Simulation summary

LDA predicts that monoclinic ordered CdS0.25Se0.75 (C2/m, No. 12) (remark: doubtful) has a density of states within about 0.4 eV of the Fermi level of 0.325 states/eV per atom.

r2SCAN predicts that BaNi2Ga2 (I4/mmm) has a density of states within about 0.4 eV of the Fermi level of 0.644 states/eV per atom.

GFN1-xTB (tight binding) gives rhombohedral Ge2SiC (R3m, No. 160) a density of states within about 0.4 eV of the Fermi level of 0.139 states/eV per atom.

r2SCAN gives orthorhombic RuCo4Ni3 (Pmmm, No. 47) a density of states within about 0.4 eV of the Fermi level of 0.879 states/eV per atom, a spin polarisation near the Fermi level of -53.44 % and a largest spin moment on one atom of 2.045 μB.

optB88-vdW gives a neutral B vacancy in La4B2N5 (C2/m) (33-atom cell) a density of states within about 0.4 eV of the Fermi level of 0.126 states/eV per atom.

PBEsol predicts that A15 Nb3Ga (Pm-3n) has a density of states within about 0.4 eV of the Fermi level of 1.270 states/eV per atom.

HSE06 predicts that monoclinic Ge3Bi2Te6 (Cm, No. 8) has a density of states within about 0.4 eV of the Fermi level of 0.194 states/eV per atom.

r²SCAN+SOC gives magnesium-site tin in trigonal Mg3Y3PtPd2 (P31m, No. 157) (substituted fraction x = 1/9) a density of states within about 0.4 eV of the Fermi level of 0.639 states/eV per atom.

r²SCAN+SOC predicts that the neutral platinum vacancy (next to 2 Cu and 10 Pt) in tetragonal Pt8Cu (I4/mmm, No. 139) (periodic cell with 27 atoms) has a density of states within about 0.4 eV of the Fermi level of 1.139 states/eV per atom.

PBEsol gives monoclinic PtPd3Sb (C2/m, No. 12) a density of states within about 0.4 eV of the Fermi level of 0.643 states/eV per atom.

PBEsol predicts that tetragonal MnFeZrSi2 (I-4m2, No. 119) has a density of states within about 0.4 eV of the Fermi level of 0.685 states/eV per atom, a spin polarisation near the Fermi level of -32.53 % and a largest spin moment on one atom of 1.985 μB.

rev-vdW-DF2 gives silicon-site bismuth (site 5 of 6) in monoclinic Ti3VSi8 (C2, No. 5) (substituted fraction x = 1/24) a density of states within about 0.4 eV of the Fermi level of 0.454 states/eV per atom.